DFT results

MgCs6Si8 (Pa-3, cubic) by r2SCAN meta-GGA => E_form -0.14 eV atom⁻¹
LiMgNiSn (F-43m) by r2SCAN meta-GGA => E_form -0.34 eV atom⁻¹